Simulation summary

With HISS, we obtain for an O vacancy with added H near the interface of amorphous SiO2 on amorphous InGaZnO4 (model 2) (6.6 Å into the amorphous InGaZnO4 from interface 1) (remark: one site in one model; a metastable level in HSE06; the passivant doesn't stay bonded at the defect; the same calculation in HSE06 missed its lab check) a transition level above valence band of amorphous InGaZnO4 (+2/+1) of 2.45 eV.